Computed values

With r2SCAN+D3(BJ), we obtain for C₆H₄F₄Br₂P₂ (P1̄) (at a pressure of 1.5 GPa) a volume of 13.8 Å³/atom.
With r2SCAN+D3(BJ), we obtain for C10H10O4Te2 (P-1) (at 1.5 GPa) a volume of 10.3 Å³/atom.
Calculations on CdHfSi₂O₇ (C2) with G0W0+BSE yield a reflectance at 589 nm of 8.624 % and a refractive index at 589 nm of 1.831.
Calculations on Ba2AuAg3Ge4 (P-4m2) (at 1.5 GPa) with r²SCAN yield a theoretical band gap of 0.00 eV.
With r²SCAN, we obtain for TiMnGaC (P6̄m2) a density of states within about 0.2 eV of the Fermi level of 0.535 states/eV per atom, a spin polarisation near the Fermi level of -33.88 % and a largest spin moment on one atom of 1.939 μB.
With mBEEF, we obtain for Cs₃Bi (P6₃/mmc) a theoretical band gap of 0.23 eV. When Cs3Bi (phase not stated) is measured, the band gap is 0.5 eV.
Calculations on MnAl₆Ge₂ (P6̄2m) with LDA yield a volume of 15.4 Å³/atom.
Calculations on WCuAl (Imma) with LDA yield a density of states within about 0.2 eV of the Fermi level of 0.343 states/eV per atom.